Computed values

When H4SnP2F2 in C2/m (-1% biaxial strain in the (001) plane) is calculated with HSE06+D3(BJ), the lowest q = 0 optical phonon frequency ν$_{opt}$ (minus sign if imaginary) is 69.40 cm⁻¹. When HfLu$_2$MgO$_6$ in R3 is calculated with DFT (r2SCAN), the lowest q = 0 optical phonon frequency ν$_{opt}$ (minus sign if imaginary) is 119.4 cm⁻¹, the orientationally averaged electronic relative permittivity ε$_r$,∞ is 3.877, the directionally averaged long-wavelength refractive index is 1.969 and the birefringence (n$_e$ − n$_o$) is -0.051. When Ba3Ti2S7 in I4/mmm (at 2 GPa) is calculated with PET-OMAD-S (machine-learned potential), the lowest q = 0 optical phonon frequency ν$_{opt}$ (minus sign if imaginary) is 20.85 cm⁻¹. When NiSbO$_2$ in C222$_1$ (uniaxial [100] strain of +3%, laterally clamped) is calculated with MACE-MPA-0 (machine-learned potential) (remark: doubtful: it relaxed to a cell whose proportions differ from the given one's by over 8%), the lowest q = 0 optical phonon frequency ν$_{opt}$ (minus sign if imaginary) is -139.8 cm⁻¹. When Bi2S3 in R-3c is calculated with SOGGA, the lowest q = 0 optical phonon frequency ν$_{opt}$ (minus sign if imaginary) is 44.75 cm⁻¹. We ran DFT (r2SCAN) on SbAsN$_6$ in R3 and found that its lowest q = 0 optical phonon frequency ν$_{opt}$ (minus sign if imaginary) is 131.3 cm⁻¹. When Hg$_3$SSe$_2$ in P3m1 (-0.8% [11-20] uniaxial strain) is calculated with Stillinger-Weber (force field), the lowest q = 0 optical phonon frequency ν$_{opt}$ (minus sign if imaginary) is 22.91 cm⁻¹. We ran hybrid DFT (HSE06) on Bi$_4$MgO$_8$ in P-1 ((001) in-plane biaxial strain of +1%) and found that its lowest q = 0 optical phonon frequency ν$_{opt}$ (minus sign if imaginary) is 30.73 cm⁻¹. We ran DFT (PBEsol) on NbW$_2$Ta in C2/m and found that its lowest q = 0 optical phonon frequency ν$_{opt}$ (minus sign if imaginary) is 140.1 cm⁻¹, its electron-phonon coupling constant λ is 0.329 and its electronic mean free path ℓ at 300 K is 13.35 nm. We ran DFT (r2SCAN) on Na$_4$LuLa$_3$O$_4$ in I4mm and found that its lowest q = 0 optical phonon frequency ν$_{opt}$ (minus sign if imaginary) is 51.07 cm⁻¹. We ran MACE-MPA-0 (machine-learned potential) on Gd3ScO in Pm-3m (remark: not the ground state) and found that its lowest q = 0 optical phonon frequency ν$_{opt}$ (minus sign if imaginary) is 85.03 cm⁻¹. When Hg5SSe4 in I4/mmm is calculated with DFT (r2SCAN), the lowest q = 0 optical phonon frequency ν$_{opt}$ (minus sign if imaginary) is 24.72 cm⁻¹. We ran PET-MAD-S 1.6+D3(BJ) (machine-learned potential) on MgSe in R3m (+0.8% [1-100] uniaxial strain) and found that its lowest q = 0 optical phonon frequency ν$_{opt}$ (minus sign if imaginary) is 50.90 cm⁻¹, its mean phonon thermal conductivity κ$_{ph}$ at a temperature of 300 K is 16.93 W/m-K, its basal-plane (⊥ c) lattice thermal conductivity at T = 300 K is 18.02 W/m-K, its lattice thermal conductivity parallel to c (300 K) is 14.77 W/m-K and its average lattice thermal conductivity of the isotopically pure crystal at 300 K is 18.46 W/m-K. When Rb$_4$ClBr$_3$ in Pm-3m is calculated with DFT (r2SCAN), the lowest q = 0 optical phonon frequency ν$_{opt}$ (minus sign if imaginary) is 32.24 cm⁻¹. We ran optB88-vdW on AgZrSe2 in P-3m1 and found that its lowest q = 0 optical phonon frequency ν$_{opt}$ (minus sign if imaginary) is 59.02 cm⁻¹. When Mn$_3$Nb$_2$Ti in P4/mmm (+1% [100] uniaxial strain) is calculated with DFT (r2SCAN), the lowest q = 0 optical phonon frequency ν$_{opt}$ (minus sign if imaginary) is 98.02 cm⁻¹.